First-principles data

ordered Ga₀.₅Al₀.₅Ge₀.₇₅Si₀.₂₅Se (R3m, #160), (0001)-oriented surface, against: TiO2 / HSE06, as a correction to r2SCAN+rVV10 / HSE06-calculated ionization energy (IE): 5.21 eV / electron affinity (EA) from the HSE06 hybrid functional: 3.87 eV
Al₃CsSb₂Te₂ (I4̄m2, #119), (001)-oriented surface / HSE06, as a correction to r2SCAN+rVV10 / HSE06-calculated ionization energy (IE): 1.83 eV / electron affinity χ of the lowest-energy surface calculated with HSE06: 0.05 eV
ZnReO3F3 (Pmn21), (010) surface / HSE06, as a correction to r2SCAN+rVV10 / HSE06-calculated ionization energy (IE): 9.76 eV / electron affinity χ of the lowest-energy surface calculated with HSE06: 5.09 eV
MoTe₃O₁₂ (P2₁, #4), (001)-oriented surface / HSE06, as a correction to r2SCAN+rVV10 / HSE06-calculated ionization energy (IE): 10.45 eV / electron affinity χ of the lowest-energy surface calculated with HSE06: 7.29 eV
Pt₄Br₅F₁₁ (P1, #1), (100)-oriented surface / HSE06, as a correction to r2SCAN+rVV10 (remark: from the mean of two unlike faces) / HSE06-calculated ionization energy (IE): 8.66 eV / electron affinity (EA) from the HSE06 hybrid functional: 6.17 eV
Mg₄CsSbTe₃ (P2₁, #4), (001)-oriented surface, atoms: as cut / HSE06, as a correction to r2SCAN+rVV10 / HSE06-calculated ionization energy (IE): 3.89 eV / electron affinity (EA) from the HSE06 hybrid functional: 1.30 eV
GaLiCs₂As₂ (Ibam, #72), (010)-oriented surface / HSE06, as a correction to r2SCAN+rVV10 / HSE06-calculated ionization energy (IE): 1.58 eV / electron affinity χ of the lowest-energy surface calculated with HSE06: -0.14 eV
BeMgSiC₂ (P3m1, #156), (112̄0)-oriented surface, against: water / HSE06, as a correction to r2SCAN+rVV10 (remark: a learned potential puts a cut that couldn't be used 0.66 J/m² lower) / HSE06-calculated ionization energy (IE): 4.71 eV / electron affinity (EA) from the HSE06 hybrid functional: 2.51 eV
AgAuF4 (Cmc21), (010) surface / HSE06, as a correction to r2SCAN+rVV10 / HSE06-calculated ionization energy (IE): 8.27 eV / electron affinity χ of the lowest-energy surface calculated with HSE06: 5.52 eV
InSbO2F4 (P21/c), (100) surface / HSE06, as a correction to r2SCAN+rVV10 (remark: from the mean of two faces 1.8 eV apart) / HSE06-calculated ionization energy (IE): 8.83 eV / electron affinity χ of the lowest-energy surface calculated with HSE06: 5.71 eV
ordered Cs₄Ta₀.₅Nb₀.₅AsS₃ (P1, #1), (101̄)-oriented surface / HSE06, as a correction to r2SCAN+rVV10 (remark: about 0.4 eV more on a face of like energy) / HSE06-calculated ionization energy (IE): 3.21 eV / electron affinity χ of the lowest-energy surface calculated with HSE06: 0.65 eV
Cr₂Li₂O₇ (P2₁/c, #14), (100)-oriented surface / HSE06, as a correction to r2SCAN+rVV10 (remark: about 0.4 eV less on a face of like energy) / HSE06-calculated ionization energy (IE): 9.52 eV / electron affinity χ of the lowest-energy surface calculated with HSE06: 5.59 eV